DFT results

AM05 gives Sr2Ge [Fm-3m] a C44 of 11.00 GPa, a Poisson's ratio (Hill) of 0.267, a polycrystalline P-wave velocity of 3.685 km s⁻¹, a transverse acoustic velocity vT in polycrystalline form of 2.077 km s⁻¹ and a θD from elastic constants of 207.3 K.

r²SCAN+SOC gives La4Pd2Zn2BC [I4/mmm] a density of electronic states g(E) within roughly 0.2 eV on either side of the Fermi level of 0.582 states/eV per atom.

r²SCAN gives Sc3Y2GaN6 [P3m1] (remark: doubtful: two programs disagree under PBEsol) a computed Eg^dir of 1.658 eV.

PET-OMAD-S (machine-learned potential) gives CaMgSbH [P4/nmm] (lattice fixed to that of CaMgBiH) a lowest ω_opt(Γ) (< 0 if imaginary) of 82.16 1/cm.

In experiments on unstrained PdIn (B2, Pm-3m), the band gap is 0 eV (a metal, no gap). HSE06 gives PdIn [P6₃/mmc] (lattice fixed to that of AuIn) a computed energy gap of 0.00 eV.

r²SCAN gives NbRu₃ [I4/mmm] a basal-plane resistivity scaling figure of merit (ρ0λ) of 5.684 10⁻¹⁶ Ω m², a ρλ along the c-axis of 5.423 10⁻¹⁶ Ω m² and a relative energy vs. the P63/mmc polymorph of 50.32 meV per atom.

LAK predicts that BaFe₂C₂ [I4/mmm] (remark: doubtful: it includes the strain energy of another functional's geometry) has an E_form of 0.39 eV atom⁻¹.

PET-MAD-S 1.6 (machine-learned potential) gives Nb₂HfC₃ [Immm] a bulk modulus of 267 GPa.